Fe8TiO14 in R3, no. 146
functional: r2SCAN+U
average volume per atom: 10 A^3/atom